crystal	symmetry	case	method	remark	E_vac − EF [eV]
RhPt2Al3	-	(110) film, about 8 Å thick, with Ru for the outermost Al	r2SCAN	doubtful	4.8
monoclinic Mg3Rh2Zn4 (001) surface	C2/m, #12	7.7 Å thin film	HSE06	-	3.2
cubic Ni2B (110) surface	Fm-3m, #225	8.5 Å thin film	LDA	-	5.3
AgAl3	P4/nmm	(110) surface, 10.2 Å film	HSE06	-	4.4
tetragonal RuCoCu2 (110) surface	P4/mmm, #123	3.5 Å thin film	r2SCAN	doubtful	4.7
tetragonal SrCa2Ga2 (100) surface	I4/mmm, #139	7.3 Å thin film	HSE06	-	2.9
rhombohedral Mg2Rh3Ge2 (10-11) surface	R-3m, #166	10.9 Å thin film	HSE06	-	4.1
orthorhombic HfSe5	Cmcm, #63	2D form, 2L	rev-vdW-DF2	doubtful	5.2
hexagonal EuHg3 (0001) surface	P63/mmc, #194	5.0 Å thin film	PBEsol	not the ground state	3.7
tetragonal ZrAu (110) surface	P4/mmm, #123	10.7 Å thin film	PBEsol	-	3.9
monoclinic ZrNbO4 (001) surface	C2/m, #12	6.4 Å thin film	r2SCAN	doubtful: a missing or small moment may come from starting with too little spin, or none	2.0
cubic PdCuAl2 (110) surface	Fm-3m, #225	10.6 Å thin film	r2SCAN	-	4.8
monoclinic FePt2Ni6 (001) surface	C2/m, #12	14.4 Å thin film	optPBE-vdW	-	5.2
Sc3Sb2Te	-	thin (010)-oriented layer, film thickness ~12 Å, {110}-oriented with respect to the parent cubic axes, Bi in place of the outermost Sb	rVV10	-	4.2
Zr2NbSe6	-	I substituting for Se (next to 1 Nb and 2 Zr) in a sheet, 1 in 18	PBEsol	doubtful	4.9
hexagonal VSn2 (0001) surface	P6422, #181	7.3 Å thin film	HSEsol	doubtful	4.3
NbPdSi	Pnma	(110) surface, 4.9 Å film	HSE06	-	4.5
rhombohedral Mn2Fe4Ni (10-11) surface	R-3m, #166	10.5 Å thin film	PBEsol	doubtful	4.6
TeAsCl	P63mc	sheet, 3 layers	r²SCAN+rVV10	doubtful	7.3
SrPdAuAs2	-	(100) film, about 9 Å thick (on the ordered crystal's own axes), with Cu for the outermost Au	HSE06	-	4.0
hexagonal ScZrIn (10-10) surface	P63/mmc, #194	13.0 Å thin film	PBEsol	-	3.7
tetragonal Zr2TaGe2 (100) surface	P4/mbm, #127	6.9 Å thin film	HSE06	-	3.8
Hf2NiGeSi	C2/m	(010) surface, 5.8 Å film	r2SCAN	-	4.4
MgSc4PdCu2	R-3m	(11-20) surface, 11.7 Å film	LDA	-	3.1